Calculated properties

Compound, System, Theory, Remark, "Segregation energy relative to the film centre, negative if favourable [eV per Mg]"
a free-standing (001) film of 6 cation layers cut from polar orthorhombic (Pca21) ZrO2, "polar axis c, 1×2 cell, with 2 × (OH⁻ added on the positive face and H⁺ added on the negative face), doped with 1 Mg for Zr and 1 O vacancy per 53 Å² cell, dopants in the outermost cation layer at the polarization's negative face", r²SCAN on r²SCAN+rVV10 geometries, the same calculation in r2SCAN+rVV10 missed its lab check; the doped film is only metastable with the dopants in the middle; includes a rearrangement of a face with the dopants in the middle, -0.645
a free-standing (-111) film of 6 cation layers cut from monoclinic (P21/c) Hf0.5Zr0.5O2, "Hf and Zr in alternate planes, bare, doped with 1 Mg for Hf and 1 O vacancy per 44 Å² cell, dopants in the outermost cation layer", one-shot HSE06 on r²SCAN+rVV10 orbitals and geometries, the same calculation in r2SCAN+rVV10 missed its lab check, -1.622
a free-standing (-111) film of 6 cation layers cut from monoclinic (P21/c) HfO2, "bare, doped with 1 Mg for Hf and 1 O vacancy per 44 Å² cell, dopants in the second cation layer", r²SCAN+rVV10, this method missed its lab check; includes a move of the O vacancy to the surface, -0.770